Simulation summary

| Compound | Case | Functional | Remark | Standard Gibbs free energy change at 25 °C [kJ/mol] |
|---|---|---|---|---|
| aqueous conversion of [MoF(OH)3(H2O)2] (distorted octahedral, triplet) to [MoOF(OH)(H2O)2] (square pyramidal, singlet) | balanced with H2O(l) | LC-ωPBE-D3(BJ)/SMD//B3LYP-D4 with no outer waters | not checked against measurements | 38.4 |
| aqueous conversion of [Y(NH3)(OH)(H2O)6]²⁺ (dodecahedral, singlet) to [Y(NH3)(OH)(H2O)6]²⁺ (square antiprismatic, singlet) | - | ωB97M-V/SMD//B3LYP-D4 with 12 explicit outer waters and a learned potential's vibrations | not checked against measurements; unsure by about 10 kJ/mol | 8.0 |
| aqueous conversion of [Mn(C2H3N3)(H2O)5]²⁺ (octahedral, sextet, ligand bound by 1 ring N, protonated at ring N) to [Mn(C2H3N3)(H2O)4]²⁺ (trigonal bipyramidal, sextet, ligand bound by 1 ring N, protonated at ring N) | balanced by liquid water; ligand, in any protonation state: 1,2,4-triazole | PBE0-D3(BJ)/SMD//B3LYP-D4 with no outer waters | not checked against measurements | 13.4 |
| aqueous conversion of [Hf(C3H6NO2)(OH)3(H2O)] (distorted octahedral, singlet, ligand bound by 1 amine N and 1 carboxyl O) to [Hf(C3H7NO2)(OH)4(H2O)] (octahedral, singlet, ligand bound by 1 carboxyl O, protonated at amine N) | balanced by liquid water; ligand, in any protonation state: β-alaninate | r2SCAN-D4/SMD//B3LYP-D4 with no outer waters | not checked against measurements | -3.2 |
| the aqueous conversion of [LaCl2(H2O)7]⁺ (capped square antiprismatic, singlet) to [LaCl2(H2O)5]⁺ (capped trigonal prismatic, singlet) | balanced by liquid water | PBE0-D3(BJ)/SMD//B3LYP-D4 with no outer waters | not checked against measurements | 0.0 |
| aqueous conversion of [Ni(C7H5O2)(H2O)5]⁺ (octahedral, triplet, ligand bound by 1 carboxyl O) to [Ni(C7H5O2)(H2O)4]⁺ (octahedral, triplet, ligand bound by 2 carboxyl O) | balanced by liquid water; ligand, in any protonation state: benzoate | r2SCAN-D4/SMD//B3LYP-D4 with no outer waters | not checked against measurements | 7.5 |
| aqueous conversion of [Zr(C2H3O2)2(OH)2(H2O)] (distorted pentagonal bipyramidal, singlet, ligand bound by 4 carboxyl O) to [Zr(C2H3O2)2(OH)2(H2O)3] (pentagonal bipyramidal, singlet, ligand bound by 2 carboxyl O) | balanced by liquid water; ligand, in any protonation state: acetate | LC-ωPBE-D3(BJ)/SMD//B3LYP-D4 with no outer waters | not checked against measurements | 31.0 |
| aqueous conversion of [La(OH)(H2O)7]²⁺ (dodecahedral, singlet) to [La(OH)(H2O)5]²⁺ (octahedral, singlet) | balanced with H2O(l) | LC-ωPBE-D3(BJ)/SMD//B3LYP-D4 with no outer waters | not checked against measurements | 2.1 |